Calculated properties

formula & space group & system & theory & remark & surface energy [J/m2] \\
\hline
trigonal PdCoSb2 (10-10) & P-3m1, trigonal & 17.1 Å thick film & HISS & doubtful: it includes the strain energy of another functional's geometry & 0.98 \\
hexagonal Ag6La2Ca (10-10) & P6/mmm, hexagonal & 21.4 Å thick film & vdW-DF-cx & doubtful: it includes the strain energy of another functional's geometry & 1.26 \\
Pb4CdS3Se2 & R3m & (11-20) surface, 6.2 Å film & HSE06 & doubtful: the cell's symmetry or starting geometry may have kept it from a lower structure & 0.41 \\
PtFeO2 & R-3m & (11-20) surface, 5.6 Å film & WC & doubtful: it includes the strain energy of another functional's geometry & 1.39 \\
Rh2In3 & P-3m1 & (0001) surface, 5.5 Å film & LDA & doubtful: it includes the strain energy of another functional's geometry & 1.20 \\
monoclinic Au5Hf (100) & C2/m, monoclinic & 4.4 Å thick film & PBEsol & - & 1.21 \\
orthorhombic Tl2KBr3 (010) & Immm, orthorhombic & 13.1 Å thick film & r2SCAN & - & 0.10 \\
L10 CuAu (101) & P4/mmm, tetragonal & 19.9 Å thick film & HSE06 & doubtful: it includes the strain energy of another functional's geometry & 1.05 \\
orthorhombic La3As2S (100) & Immm, orthorhombic & 8.5 Å thick film & HSE06 & doubtful: it includes the strain energy of another functional's geometry & 1.17 \\
Ti3Ga & Pm-3m & (111) surface, 6.9 Å film & r2SCAN & - & 2.06 \\
rhombohedral TlLaSSe (11-20) & R3m, rhombohedral & 10.7 Å thick film & HSE06 & - & 0.58 \\
tetragonal BiMg8 (001) & I4/mmm, tetragonal & 8.9 Å thick film & r2SCAN & - & 0.69 \\
tetragonal MoW8 (110) & I4/mmm, tetragonal & 20.0 Å thick film & EAM (force field) & - & 2.60 \\
orthorhombic CoRuTi2Si2 (100) & Pmn21, orthorhombic & 3.8 Å thick film & HSE06 & doubtful: it includes the strain energy of another functional's geometry & 2.47 \\
MgIr2Zn6 & R-3m & (11-20) surface, 14.6 Å film & HSE12s & doubtful: it includes the strain energy of another functional's geometry & 1.02 \\
orthorhombic RhTi7 (010) & Immm, orthorhombic & 11.2 Å thick film & LDA & doubtful: it includes the strain energy of another functional's geometry & 2.20 \\